With r2SCAN+rVV10, we obtain for the band of the antisymmetric N-H stretch of weakly hydrogen-bonded NH2 bonded to Hf and Si (one mode per cell) at the reacting site before the step N-Hf(NH2)(NEtMe)2* + NH3 → N-Hf(NH2)2(NEtMe)* + HNEtMe (earlier: Hf(NEtMe)4 binds at N-H and loses NEtMe as HNEtMe, then NH3 replaces the grafted group's NEtMe with NH2, releasing HNEtMe) on (0001) face of beta-Si3N4 carrying 6.0 NH2 sites and 6.0 NH sites per nm² (1.5 nm² cell) (remark: such values missed their lab check in r2SCAN+rVV10; rough for a hydrogen-bonded group) a ν_anh (Morse estimate) of 3376 cm^-1. Calculations on a surface O atom (bonded to H and 2 Hf; donating an H bond to O; 0.3 Å below the adsorbate-free surface's top heavy atom) beside reacted HBr (split into Br (on Hf) and H (on O)) on (001)-oriented monoclinic HfO2 after surface hydroxylation (7.6 × 10¹⁴ OH/cm² in bridging sites) (coverage 0.95 per nm²) with r2SCAN+rVV10 (remark: other products may be lower) yield an oxygen–hydrogen bond length of 1.00 angstrom, a shortest O–Hf bond of 2.10 angstrom, a d_max(O–Hf) of 2.12 angstrom and a hydrogen-bond distance from the donated H to the O acceptor of 1.70 angstrom. Calculations on an O–O defect pair (O(C)–O(C)) in cubic diamond (C) (charge +1, spin 1/2, about Cs symmetry, nucleus: C with 4 C at 1.49 to 1.55 Å, 1.49 Å from the atom with the most spin) with HSE06 hybrid DFT yield an isotropic HFCC for ¹³C of -24.6 MHz, a dipolar ¹³C hyperfine coupling constant T (A∥ = a_iso + 2T) of 0.87 MHz, a net spin within the atom's Voronoi cell of -0.007 electrons, an integrated s spin density inside the atomic PAW sphere of -0.004 electrons and an atomic p spin population ρ_p (PAW sphere) of -0.018 electrons. With RPBE//r2SCAN+rVV10, we obtain for the etch step I(g) → I (on the site's own Ge), with none of the surface's bonds parted (the first reaction of I• near the Ge-Ge back bond of (*Ge)3GeI) on Ge(111) whose top-layer Ge atoms each carry one H (1.25 nm² cell) (remark: r2SCAN+rVV10 missed its lab check on barriers; a barrierless path may exist; a lower path may exist; another bond may react more easily; its electronic state is in doubt; semilocal DFT tends to lower or remove radicals' barriers; the saddle may be that of another motion; without the halogen atom's spin-orbit coupling) a transition-state energy relative to the separated reactants of 0.15 eV. With LAK on r2SCAN geometries, we obtain for a Zn atom (neighbours O at 1.92, 1.92 and 1.93 Å; H at 1.70 Å; nearest metal In at 2.97 Å; 1.7 Å from the defect) at interstitial H (charge -1; as H on metal; nearest metals Zn at 1.7 Å, In at 1.9 Å, In at 2.3 Å, In at 3.1 Å and In at 3.4 Å) in a-InZnO (In:Zn = 5:1) (remark: such values missed their lab check; a learned potential made the glass; usually not the lowest form at this charge) a ⁶⁷Zn C_Q of 19.1 MHz and a quadrupole asymmetry parameter η of 0.26. Calculations on the gas-phase conversion of SiF(OCH3)3 to Si(OCH3)4 via protonolysis by CH3OH with release of HF with ωB97M-V//ωB97X-D3(BJ) (remark: this method missed its lab check on activation energies) yield a ΔH‡ (298 K, singlet path, vs. separated reactants) of 85.5 kJ mol⁻¹. With r2SCAN meta-GGA, we obtain for an O atom (bonded to 4 Zn at 1.90 to 2.01 Å) in a-InZnO (In:Zn = 1:5) (defect-free, quenched sample 6) (remark: such values missed their lab check; a learned potential made the glass) a ¹⁷O C_Q of 0.96 MHz and a quadrupole asymmetry parameter η of 0.60. With RPBE, we obtain for Cu on the Mo site at the tetragonal MoSi2(110)‖β-Si3N4(0001) coincidence interface (one solute atom per 0.53 nm², matched at 3:1 surface cells, rotated by 29.9°, Si3N4 strained by 3.1% and 2.8%) (remark: the same calculation in r2SCAN missed its lab check; an idealized interface, with no sites tried inside the Si3N4; the fracture surfaces are metastable; includes a transfer of charge that parted faces wouldn't have) an effect of solute on work of separation, per solute atom, Rice-Wang (positive = cohesion-enhancing, negative = embrittling), Si3N4-side fracture surface carrying the solute of 1.99 eV. With HSE06 + one-dimensional multiphonon theory, we obtain for a Ga–vacancy defect pair (Ga(In)–V(In)) in cubic In2O3 (on the In site with 6 O neighbours at a mean 2.19 Å and the In site with 6 O neighbours at a mean 2.19 Å, net spin 1 μB at charge -2 and 0 μB at charge -3, in a metastable form at charge -3) (remark: one charge is never the lowest (negative U); the carrier changes its orbital on the way; such values missed their lab check badly, and real capture can be far faster) a direct MPE electron capture cross section at 300 K (initial charge -2) of 2.4e-18 cm², a direct MPE electron capture cross section at 150 K (initial charge -2) of 2e-20 cm², a direct MPE electron capture cross section at 450 K (initial charge -2) of 2e-17 cm², a C_n (300 K, direct multiphonon capture, defect charge q = -2 before capture) of 6.1e-11 cm³/s and an activation energy of the electron capture cross-section near 300 K, charge state -2 of 0.15 eV. Calculations on a C atom (bonded to 3 H and C; C-C 1.49 Å; one of 4 alike) of intact adsorbed Ir(acac)3 on uncovered (111) face of iridium (coverage 0.63 per nm²) with r2SCAN ΔSCF on r2SCAN+rVV10 geometries (remark: its lab check passed, but had no case like this) yield a C 1s core-level binding energy (CLBE, Fermi-level reference, aligned to one measured peak) of 284.80 eV. Calculations on oxygen vacancy in 3:1:2 amorphous In-Hf-Zn oxide (In:Hf:Zn cation ratio) (mean over 3 sites with 2 In + 2 Zn around the O site) with HSE06 hybrid DFT (remark: a learned potential made the glass; probably too shallow; leaves out levels buried in the valence band; some of its traps are shallow in r2SCAN, and may ionise in a larger cell) yield a filled KS defect level referenced to the conduction-band minimum, charge 0 of -1.26 eV. With r2SCAN meta-GGA, we obtain for a F–H defect pair (F(O)–H(i)) in α-BeO (charge 0, Cs symmetry, local vibrational mode: the 2nd highest of 3, a bend or wag of H across its bonds to Be and Be) a harmonic frequency ω of 1396 cm^-1.